Relaxed structures from a DFT study of the recoil ejection of Ga(OH2) from the surface of initially bare amorphous InGaZnO4, then modified (added HCl: 12.0 per nm²)

They can include metastable forms, forms that only their symmetry keeps from distorting, and reference structures, such as a clean host or a free molecule. Many lattices were held, and may come from another functional. Learned potentials proposed many of the starting structures, and made any amorphous part.

A slab (14 Cl, 12 Ga, 20 H, 12 In, 51 O and 12 Zn atoms), relaxed in r2SCAN with the first 49 atoms held:
121
Lattice="10.829 0 0 0.3179 10.7511 0 0 0 30.5" pbc="T T F"
H 6.159 1.301 2.038
H 9.985 6.903 2
O 6.706 1.677 2.732
H 1.831 8.44 2.737
O 10.09 6.826 2.95
O 8.868 9.608 3.05
H 6.772 5.285 3.134
O 2.513 8.651 3.381
H 3.297 10.146 3.561
Zn 3.717 7.121 3.902
Zn 6.086 3.032 4.03
O 6.423 4.947 3.963
O 2.601 5.678 4.016
In 7.698 0.346 4.124
Zn 0.766 6.134 4.088
Ga 9.493 8.29 4.071
O 3.888 10.652 4.162
O 5.386 7.717 4.442
O 4.489 2.702 5.114
O 0.259 7.92 5.051
O 1.716 3.176 5.243
Zn 1.709 9.127 5.236
Ga 4.83 9.322 5.173
O 7.258 2.042 5.269
In 2.622 1.39 5.402
H 9.552 5.044 5.396
O 10.501 5.272 5.447
O 6.345 10.305 5.376
O 8.415 7.617 5.45
In 3.377 4.463 5.578
In 6.727 6.307 5.645
O 9.246 10.389 5.787
O 0.994 0.127 5.881
O 3.435 8.629 6.243
In 5.629 1.426 6.6
O 8.09 4.944 6.619
O 4.987 5.459 6.582
Ga 10.218 0.599 6.681
O 9.913 2.411 6.734
Zn 8.079 2.971 6.749
In 10.23 7.105 6.838
In 7.68 9.351 6.783
In 0.573 3.853 6.89
O 3.678 0.929 7.12
O 2.184 5.177 7.183
Zn 4.381 7.154 7.381
O 6.287 7.765 7.385
O 6.467 2.804 7.964
Zn 2.419 8.977 7.968
O 0.629 8.378 7.932
O 6.655 0.135 8.069
Zn 5.645 4.547 8.235
O 10.372 5.44 8.152
O 8.82 8.169 8.188
O 1.302 2.399 8.43
O 9.988 0.19 8.496
Ga 8.639 4.974 8.461
Ga 2.769 1.345 8.706
O 3.315 7.463 8.9
Ga 10.195 9.169 9.017
O 7.058 5.623 9.187
Ga 6.961 7.509 9.152
O 2.615 10.399 9.234
In 2.495 5.622 9.332
O 8.797 3.385 9.461
O 4.153 4.38 9.453
H 10.953 5.062 9.533
In 7.052 1.479 9.599
In 10.41 1.969 9.637
H 4.49 7.797 9.928
O 4.077 1.715 10.038
H 2.418 10.077 10.157
O 0.759 4.757 10.257
O 5.431 7.946 10.255
H 4.186 0.931 10.611
O 7.812 8.364 10.554
O 8.746 1.113 10.79
O 10.389 8.789 10.821
O 6.465 3.054 10.88
Ga 4.653 3.374 10.879
O 9.128 5.798 10.861
Ga 7.844 4.358 11.124
H 8.853 0.223 11.159
H 0.522 8.95 11.174
O 2.771 6.237 11.474
Cl 0.939 1.638 11.605
Ga 9.14 7.542 11.626
O 1.926 9.289 11.555
Cl 5.892 0.089 11.787
Ga 6.387 8.581 11.792
Ga 10.646 5.007 11.874
H 3.218 5.508 11.942
H 1.854 10.108 12.071
H 9.471 2.762 12.332
O 9.282 3.713 12.298
O 3.663 3.688 12.385
Zn 2.831 7.859 12.429
Cl 6.478 5.48 12.531
H 2.026 3.986 12.805
O 10.425 6.662 12.779
O 7.946 8.239 12.978
O 1.174 4.387 13.132
H 4.218 3.732 13.178
H 11.011 7.01 13.474
Cl 4.87 8.235 13.461
H 7.825 7.749 13.802
H 0.844 3.861 13.909
Cl 2.782 0.446 14.115
Cl 10.141 10.525 14.381
Cl 1.77 7.773 14.664
Cl 7.323 2.563 14.837
Zn 1.395 9.962 15.079
Zn 9.372 1.688 15.586
Cl 0.246 3.066 15.658
Zn 3.237 1.095 16.259
Cl 4.035 3.193 16.253
In 6.371 2.296 17.104
Cl 5.165 0.142 17.192
Cl 1.833 10.691 17.225
Cl 8.553 1.094 17.647
Cl 6.493 3.903 18.776
